a-InGaZnO (In:Ga:Zn = 1:1:4), O atom (neighbours Zn at 1.93 Å (which has 3 O), Zn at 2.04 Å (4 O), Zn at 2.06 Å (5 O), In at 2.09 Å (5 O); 2.81 Å from the defect) at an O vacancy with one H 2.3 Å away (charge 0; as H on metal; the missing O was bonded to 1 In and 3 Zn; the metals nearest to the vacant site are Zn at 1.7 Å, Zn at 1.8 Å, Zn at 1.8 Å, In at 2.3 Å and Ga at 3.6 Å) by r2SCAN (remark: a learned potential made the glass; it may ionize in a larger cell; this form is never the stable one in HSE06) => net s spin on the atom (in its PAW sphere) 0.005 electrons, net p spin on the atom (in its PAW sphere) 0.053 electrons
zinc-blende Si0.5Ge0.5, Ni-on-Si substitution, an ordered alloy, charge -1, spin 1/2, about Cs symmetry, nucleus: Si with 4 Ge at 2.40 to 2.43 Å, 3.71 Å from the atom with the most spin, mean of 2 alike by r2SCAN on HSE06 geometries (remark: not the lowest state that a search found; not HSE06's ground state; the isotropic part lacks core polarization) => isotropic ²⁹Si hyperfine coupling a -19.2 MHz, axial ²⁹Si hyperfine coupling b (A∥ = a + 2b) -1.99 MHz
a-InGaZnO (In:Ga:Zn = 10:1:1), O atom (bonded to 2 In and 2 Zn; 3.86 Å from the defect) at interstitial H (charge -1; as H on metal; nearest metals Zn at 1.8 Å, In at 1.9 Å, In at 2.9 Å, In at 3.3 Å and In at 3.4 Å) by r2SCAN (remark: such values missed their lab check; a learned potential made the glass; the structure isn't a minimum in HSE06; usually not the lowest form at this charge) => quadrupole coupling C_Q of ¹⁷O -2.26 MHz, field-gradient asymmetry η 0.41
vitreous Ga2O3, one triplet O2 molecule, at one cell's lowest site, centred 2.37 Å from the nearest atom of the undisturbed glass, closest contact O to O 2.39 Å, at rest by r2SCAN+rVV10 (remark: a learned potential made the glass; the search can miss sites where the gas takes an electron or reacts) => Bader charge of the molecule -0.13 e, share of the free molecule's spin that stays on it 0.95, bond length in the molecule 1.228 Å, largest displacement of an atom of the glass 0.44 Å, strain energy of the glass 0.28 eV